DFT results

With PBEsol ΔSCF on r2SCAN+rVV10 geometries, we obtain for a C atom (in C2H4; bonded to 2 H and C, and to O of the surface) of reacted C2H4 (inserted into a surface Si-O bond) on SiO₂ (amorphous, dried, strained and exposed Si, free OH: 1.4/nm²) (adsorption density 0.69 nm⁻²) (remark: not checked against measurements; one small patch, and a learned potential made the glass; the surface is metastable, as it has a lower form; other products may be lower) a core-level C 1s binding-energy shift (relative to C bonded to 2 H and C in gaseous C2H4) of 1.42 eV. With ωB97X-D3(BJ), we obtain for gaseous Hf(OH)⁻ (triplet, anion of: hydroxohafnium) (remark: more diffuse functions might bind the anion more; the ion is at best metastable) a harmonic wavenumber (mode 1 of 3 in ascending order) of 342 cm-1, a harmonic wavenumber (mode 2 of 3 in ascending order) of 573 cm-1 and a harmonic wavenumber (mode 3 of 3 in ascending order) of 3837 cm-1. Calculations on the reaction SiHCl* → SiH* + Cl* on Rh(111) with harmonic transition-state theory on r2SCAN+rVV10//rev-vdW-DF2 (remark: the same calculation in rev-vdW-DF2 missed its lab check on barriers; the slab's lower magnetic state isn't used) yield a log10 of the forward rate constant in s⁻¹ (200 °C) of 11.6, a log10 of the forward rate constant in s⁻¹ (300 °C) of 11.8, a log10 of the forward rate constant in s⁻¹ (400 °C) of 11.9 and a log10 of the backward rate constant in s⁻¹ (300 °C, per site at unit coverages) of 6.8. Calculations on an isolated system of one neutral beryllium atom and one neutral tungsten atom (state: lowest found, energy reference: free atoms) with scalar-relativistic MP2 (remark: not checked against measurements; lacks spin-orbit coupling, which matters here) yield an interaction energy (2.2 Å apart) of -1.170 eV. Calculations on a Zn atom (neighbours O at 1.87, 2.03 and 2.24 Å; H at 1.60 Å; nearest metal Ga at 2.69 Å; 1.6 Å from the defect) at interstitial H (charge -1; as H on metal; nearest metals Zn at 1.6 Å, Zn at 1.7 Å, Zn at 2.9 Å, Ga at 3.2 Å and In at 3.5 Å) in amorphous phase of In-Ga-Zn-O with 1:1:4 cation stoichiometry with HSE06 ΔSCF on r2SCAN geometries (remark: not checked against measurements; a learned potential made the glass; usually not the lowest form at this charge; includes a lasting rearrangement of the glass; without the cell's charged background, about 0.2 eV higher per unit of positive charge) yield a core-level Zn 2p binding-energy shift (relative to its element's mean in the defect-free film) of 0.36 eV. Calculations on the electron-induced dipolar dissociation of gaseous TiF₄(CO) into F⁻ and TiF₃(CO)⁺ with r2SCAN-D4//ωB97X-D3(BJ) (remark: not checked against measurements) yield a thermochemical threshold energy at 0 K of 10.41 eV. With HSE06, we obtain for interstitial H in the near-interface region of the Al₂O₃/GaN(0001) system (amorphous Al₂O₃ side of interface 1, 3.7 Å in, GaN Ga face (0001), bonds to 1 O when q = +1, to 1 Al when q = -1) (remark: one site in one model) a net spin moment (charge state 0) of 1 μB, a length of the H atom's shortest bond, to Al (charge state 0) of 1.934 Å, an intrinsic atomic orbital (IAO) charge of the H atom (charge state 0) of 0.01 e and a largest Hirshfeld spin of one atom, on H (charge state 0) of 0.30 μB. With RPBE, we obtain for Ru (P63/mmc) (under a constant hydrostatic tension of 2 GPa, in shear on (0001) along [1-100], other stresses relaxed, stress and strain counted from the hydrostatic state) (remark: not checked against measurements) an ideal shear strength (first peak of the true stress) of 15.5 GPa and an engineering shear strain at the peak stress of 12.2 %. With PBE0-D3(BJ)//ωB97X-D3(BJ), we obtain for the gas-phase ligand exchange Cu(dmap)2 + SiH2Cl2 → Cu(dmap)Cl + SiH2ClOCH(CH2N(CH3)2)(CH3) (dmap: 1-dimethylamino-2-propoxide) (remark: not checked against measurements; the saddle lies below the separated products) an activation enthalpy at 298 K (from separated reactants, doublet path) of -50.1 kJ/mol. With RPBE//r2SCAN+rVV10, we obtain for initially bare CoSi2(111), ending in a Si-Co-Si trilayer, after adsorbing 16.4 F per nm² (1.10 nm² cell) (remark: a rebuilt layer, which a real surface needn't reach; r2SCAN+rVV10's magnetism here may be an artefact) a work function of 6.29 eV and a change in work function from the unmodified surface of 1.24 eV. Calculations on the reaction C6H13S* → C6H13* + S* at a full inhibitor layer of hexanethiol (bound by HexSH → C6H13S* + ½ H2; 6.1 per nm²) on clean (110) facet of W (1.48 nm² of surface per supercell) with r2SCAN+rVV10 (remark: the reference surface relaxed to a lower form) yield a Bader charge of the reacting W atom at the transition state of 0.20 e, a Bader charge of the reacting C atom at the transition state of -0.18 e and a Bader charge of the reacting S atom at the transition state of -0.83 e. Calculations on the gas-phase DEA reaction RuCl₃(NH₂) + e⁻ → RuCl₂(NH₂) + Cl⁻ with r2SCAN-D4//ωB97X-D3(BJ) (remark: not checked against measurements) yield a thermochemical threshold energy at 0 K of -0.67 eV.